Formula	Symmetry	System	Functional	Calculated band-gap energy [eV]
Sc4InN5	I4/mmm	(110) surface, 4.5 Å film	GGA-PBEsol	1.08